{"formula": "α-cristobalite SiO2(101) with 4.9 single silanols per nm²", "case": "etch step (*O)3Si(OH) + HF(g) → (*O)3SiF + H2O(g) (HF replacing OH), 1.63 nm² cell", "xc": "r2SCAN+rVV10", "ZPE correction to the activation energy from the adsorbed state [eV]": -0.08, "zero-point correction to the apparent activation barrier, measured from the separated reactants [eV]": 0.01, "ΔZPE_ads (before reaction) [eV]": 0.09, "reaction ZPE change, ΔZPE_rxn (separated products minus separated reactants) [eV]": 0.02}
{"formula": "Si(100) 2×1 with each dimer OH-capped on one atom and H-capped on the other, the OH-capped atoms all on the same side of the row", "case": "etch step (*Si)2(*SiH)Si(OH) + HF(g) + HF(g) → (*Si)(*SiH)SiF(OH) + *SiH + HF(g) (HF breaking the Si-Si back bond, with a second HF as the proton's relay), 1.18 nm² surface cell", "xc": "r2SCAN+rVV10", "ZPE correction to the activation energy from the adsorbed state [eV]": -0.18, "zero-point correction to the apparent activation barrier, measured from the separated reactants [eV]": 0.00, "ΔZPE of co-adsorption of both reactants, pre-reaction [eV]": 0.18, "reaction ZPE change, ΔZPE_rxn (separated products minus separated reactants) [eV]": 0.04}
{"formula": "Si0.5Ge0.5(100) 2×1 with a single H bonded to each dimer atom", "case": "etch step (*Ge)(*GeH)(*Si)SiH + HF(g) + HF(g) → (*Ge)(*GeH)(*Si)SiF + HF(g) + H2(g) (HF replacing H, with a second HF as the proton's relay), initial first coordination shell of one Si: H, Si, Ge and Ge at 1.49, 2.36, 2.40 and 2.45 Å respectively, in-plane cell area 1.22 nm²", "xc": "r2SCAN+rVV10", "remark": "one random arrangement of the alloy", "ZPE correction to the activation energy from the adsorbed state [eV]": -0.11, "zero-point correction to the apparent activation barrier, measured from the separated reactants [eV]": 0.01, "ΔZPE of co-adsorption of both reactants, pre-reaction [eV]": 0.12, "reaction ZPE change, ΔZPE_rxn (separated products minus separated reactants) [eV]": -0.12}